First-principles data

[GGA-PBEsol] Mo1 Si4 Ti3 (No. 47), +3% biaxial strain in the (001) plane, other dimensions held: theoretical band gap = 0.00 eV
[r2SCAN+rVV10] Cr1 Se2 Te4 W2 (No. 156), spins alternating (0001) planes: volume = 24.8 Å³ per atom
[DFT-LDA] arsenic dioxide (No. 229): theoretical band gap = 0.00 eV
[PET-OMAD-S (machine-learned potential)] PbTiGeO5 (C2/c): volume = 12.9 Å³ per atom
[r²SCAN] Hf2S (P63/mmc): lattice constant a = 3.382 Å, lattice constant c = 11.74 Å, density = 11.11 g/cm³, mean distance to the nearest neighbour = 2.627 Å, shortest distance from S to its first shell of neighbours = 2.627 Å, longest distance from S to its first shell of neighbours = 2.627 Å; vs lab value: a = 3.374, c = 11.788 Å (hexagonal), density = 11 g/cm³ (x-ray)
[optB88-vdW] CsK3S2 (P-4m2): electron effective mass = 0.35 electron masses
[PET-OMat-S (machine-learned potential)] Hf3 Nb1 O8 (No. 115), -2.25% biaxial strain in the (001) plane: volume = 10.8 Å³ per atom
[N12] Bi1 Ge1 Rb1 (No. 186): volume = 36.4 Å³ per atom